r²SCAN+rVV10 predicts that Bi₄O₃Sr₁₀ (No. 139) has an intensity reflection coefficient at 450 nm of 32 %, an intensity reflection coefficient at 550 nm of 25 %, an intensity reflection coefficient at 633 nm of 16 % and an intensity reflection coefficient at 650 nm of 14 %.

r²SCAN+rVV10 gives Cs₂KTe₃ (No. 63) an intensity reflection coefficient at 450 nm of 15 %, an intensity reflection coefficient at 550 nm of 33 %, an intensity reflection coefficient at 633 nm of 38 % and an intensity reflection coefficient at 650 nm of 39 %.

r2SCAN meta-GGA gives AuCuRhSc (No. 47) an intensity reflection coefficient at 450 nm of 61 %, an intensity reflection coefficient at 550 nm of 64 %, an intensity reflection coefficient at 633 nm of 61 % and an intensity reflection coefficient at 650 nm of 61 %.

r2SCAN meta-GGA predicts that Co₃MnTi₂ (No. 65) has an intensity reflection coefficient at 450 nm of 56 %, an intensity reflection coefficient at 550 nm of 54 %, an intensity reflection coefficient at 633 nm of 50 % and an intensity reflection coefficient at 650 nm of 50 %.

r2SCAN meta-GGA gives Au₂MgZn₄ (No. 136) an intensity reflection coefficient at 450 nm of 70 %, an intensity reflection coefficient at 550 nm of 66 %, an intensity reflection coefficient at 633 nm of 65 % and an intensity reflection coefficient at 650 nm of 66 %.

r2SCAN meta-GGA gives Ge₄LuZr (No. 38) an intensity reflection coefficient at 450 nm of 52 %, an intensity reflection coefficient at 550 nm of 54 %, an intensity reflection coefficient at 633 nm of 58 % and an intensity reflection coefficient at 650 nm of 59 %.

r2SCAN meta-GGA gives InPd₂Pt₆ (No. 12) an intensity reflection coefficient at 450 nm of 64 %, an intensity reflection coefficient at 550 nm of 69 %, an intensity reflection coefficient at 633 nm of 72 % and an intensity reflection coefficient at 650 nm of 72 %.

r2SCAN meta-GGA gives Ca₂CuZn₇ (No. 115) an intensity reflection coefficient at 450 nm of 71 %, an intensity reflection coefficient at 550 nm of 83 %, an intensity reflection coefficient at 633 nm of 84 % and an intensity reflection coefficient at 650 nm of 84 %.

r2SCAN meta-GGA predicts that SrSc4S6 (Cmcm) has an intensity reflection coefficient at 450 nm of 23 %, an intensity reflection coefficient at 550 nm of 14 %, an intensity reflection coefficient at 633 nm of 10 % and an intensity reflection coefficient at 650 nm of 10 %.

r2SCAN meta-GGA predicts that Hf2MoRu (P4/mmm) has an intensity reflection coefficient at 450 nm of 44 %, an intensity reflection coefficient at 550 nm of 53 %, an intensity reflection coefficient at 633 nm of 59 % and an intensity reflection coefficient at 650 nm of 58 %.

r2SCAN meta-GGA predicts that Ge₄ScTi (No. 38) has an intensity reflection coefficient at 450 nm of 55 %, an intensity reflection coefficient at 550 nm of 56 %, an intensity reflection coefficient at 633 nm of 55 % and an intensity reflection coefficient at 650 nm of 56 %.

r2SCAN meta-GGA gives Hf₆IrSb₂ (No. 189) an intensity reflection coefficient at 450 nm of 51 %, an intensity reflection coefficient at 550 nm of 52 %, an intensity reflection coefficient at 633 nm of 56 % and an intensity reflection coefficient at 650 nm of 56 %.

r2SCAN meta-GGA gives CuGaPt₄ (No. 12) an intensity reflection coefficient at 450 nm of 55 %, an intensity reflection coefficient at 550 nm of 61 %, an intensity reflection coefficient at 633 nm of 66 % and an intensity reflection coefficient at 650 nm of 66 %.

r2SCAN meta-GGA predicts that Pd2Au3In2 (C2/m) has an intensity reflection coefficient at 450 nm of 51 %, an intensity reflection coefficient at 550 nm of 57 %, an intensity reflection coefficient at 633 nm of 68 % and an intensity reflection coefficient at 650 nm of 69 %.

r2SCAN meta-GGA gives Al₃PdPt₄Y₂ (No. 115) an intensity reflection coefficient at 450 nm of 46 %, an intensity reflection coefficient at 550 nm of 54 %, an intensity reflection coefficient at 633 nm of 57 % and an intensity reflection coefficient at 650 nm of 57 %.

r2SCAN meta-GGA gives YAgGa2 (Cmcm) an intensity reflection coefficient at 450 nm of 52 %, an intensity reflection coefficient at 550 nm of 57 %, an intensity reflection coefficient at 633 nm of 56 % and an intensity reflection coefficient at 650 nm of 57 %.

r2SCAN meta-GGA predicts that AuNi₃Y₄ (No. 25) has an intensity reflection coefficient at 450 nm of 53 %, an intensity reflection coefficient at 550 nm of 57 %, an intensity reflection coefficient at 633 nm of 56 % and an intensity reflection coefficient at 650 nm of 56 %.

r2SCAN meta-GGA predicts that Ni₂Sc₂Zn₃ (No. 12) has an intensity reflection coefficient at 450 nm of 51 %, an intensity reflection coefficient at 550 nm of 51 %, an intensity reflection coefficient at 633 nm of 57 % and an intensity reflection coefficient at 650 nm of 58 %.

r2SCAN meta-GGA predicts that Sc2Ir3Al9 (Cmcm) has an intensity reflection coefficient at 450 nm of 47 %, an intensity reflection coefficient at 550 nm of 49 %, an intensity reflection coefficient at 633 nm of 49 % and an intensity reflection coefficient at 650 nm of 48 %.

r2SCAN meta-GGA predicts that CaHgSn (No. 186) has an intensity reflection coefficient at 450 nm of 66 %, an intensity reflection coefficient at 550 nm of 65 %, an intensity reflection coefficient at 633 nm of 60 % and an intensity reflection coefficient at 650 nm of 58 %.

r2SCAN meta-GGA gives Au₄CaSb (No. 216) an intensity reflection coefficient at 450 nm of 55 %, an intensity reflection coefficient at 550 nm of 51 %, an intensity reflection coefficient at 633 nm of 52 % and an intensity reflection coefficient at 650 nm of 52 %.

r2SCAN meta-GGA predicts that Pt₅Sc₆Sn (No. 10) has an intensity reflection coefficient at 450 nm of 28 %, an intensity reflection coefficient at 550 nm of 40 %, an intensity reflection coefficient at 633 nm of 53 % and an intensity reflection coefficient at 650 nm of 55 %.

r2SCAN meta-GGA predicts that CuAl (Pmma) has an intensity reflection coefficient at 450 nm of 74 %, an intensity reflection coefficient at 550 nm of 71 %, an intensity reflection coefficient at 633 nm of 68 % and an intensity reflection coefficient at 650 nm of 68 %.

r2SCAN meta-GGA gives AgPt₄Si₃Sr₂ (No. 115) an intensity reflection coefficient at 450 nm of 47 %, an intensity reflection coefficient at 550 nm of 52 %, an intensity reflection coefficient at 633 nm of 59 % and an intensity reflection coefficient at 650 nm of 60 %.